Q: What does DFT (PBE) give for a neutral Ni monovacancy (9-fold site) in Ni<sub>2</sub>Al<sub>5</sub> [P6<sub>3</sub>/mmc] (28-atom cell, Al-rich)?
A: The formation enthalpy is 0.3 eV.

Task: estimate the r2SCAN meta-GGA result for a neutral H interstitial in TiCoNiSi<sub>6</sub> [P3m1] (36-atom cell, from the pure elements) (remark: doubtful: it includes the strain energy of another functional's geometry).
Answer: formation enthalpy 0.5 eV

Q: What does DFT (PBE) give for a neutral Li-on-Rh antisite (14-fold site) in Li<sub>2</sub>ZrRh<sub>4</sub>Bi [R-3m] (32-atom cell, from the pure elements)?
A: The formation enthalpy is 0.3 eV.

Q: What does PBE+D3(BJ) give for a neutral Se monovacancy in a sheet of SnSe<sub>2</sub> (tin diselenide) (36-atom cell, Sn-rich) (remark: doubtful: it includes the strain energy of another functional's geometry)?
A: The formation enthalpy is 1.1 eV.

Q: What does DFT (PBEsol) give for a neutral Te monovacancy (6-fold site) in a sheet of Sc<sub>2</sub>SeTe<sub>2</sub> (35-atom cell, from the pure elements)?
A: The formation enthalpy is 3.3 eV.

Q: What does DFT (PBE) give for a neutral Se monovacancy (next to 1 Cd and 3 Zn) in Cd<sub>4</sub>Zn<sub>2</sub>S<sub>3</sub>Se<sub>3</sub> [P3m1] (36-atom cell, from the pure elements) (remark: doubtful: it includes the strain energy of another functional's geometry)?
A: The formation enthalpy is 3.0 eV.

Task: estimate the DFT-LDA result for a neutral Hf vacancy (site 2 of 2) in HfZrS2Te2 [Pm] (24-atom cell, from the pure elements) (remark: doubtful: it includes the strain energy of another functional's geometry).
Answer: formation enthalpy 4.9 eV

Q: What does vdW-DF give for a neutral Sb interstitial in rhombohedral antimony [R-3m] (32-atom cell, from the pure elements) (remark: doubtful: it includes the strain energy of another functional's geometry)?
A: The formation enthalpy is 4.6 eV.

Q: What does optB88-vdW give for a neutral Cu interstitial in W<sub>2</sub>Mo<sub>2</sub>Se<sub>5</sub>Te<sub>3</sub> [P3m1] (36-atom cell, from the pure elements) (remark: doubtful: it includes the strain energy of another functional's geometry)?
A: The formation enthalpy is 1.8 eV.

Q: What does AM05 give for a neutral O interstitial in ilmenite-type zinc metatitanate [R-3] (40-atom cell, from the pure elements) (remark: doubtful: it includes the strain energy of another functional's geometry)?
A: The formation enthalpy is 1.7 eV.

Q: What does DFT (PBEsol) give for a neutral Sc-on-Al antisite in Sc<sub>2</sub>Ga<sub>2</sub>AlN<sub>5</sub> [R-3m] (40-atom cell, from the pure elements)?
A: The formation enthalpy is -1.1 eV.

Task: estimate the DFT (PBEsol) result for a neutral O vacancy in O3-NaRhO2 [R-3m] (28-atom cell, from the pure elements).
Answer: formation enthalpy 3.0 eV